| compound | symmetry | method | result |
|---|---|---|---|
| Sr2RhPd3Ga4 | P-4m2 | r2SCAN meta-GGA | unscreened intraband plasma energy 4.27 eV; unscreened plasma energy (minimum over polarisation directions) 3.64 eV; ħω of the lowest plasmon 12.31 eV; quasi-static Q_LSPR (−ε_1/ε_2) at 633 nm 0.81; solar-weighted absorptance of an optically thick sample 31 %; luminous transmittance of a 10 nm thick film 35 % |
| Co2RhGa4 | I4/mmm | r2SCAN meta-GGA | avg. Bader charge (Co) -0.28 e; avg. Bader charge (Rh) -0.87 e; avg. Bader charge (Ga) 0.36 e |
| Y4RhSe2S | P2/m | r2SCAN meta-GGA | electronic DOS at the Fermi energy 0.62 per eV per atom |
| BaAgAu4 | F-43m | r2SCAN meta-GGA | atomic volume 21.6 Å³ per atom |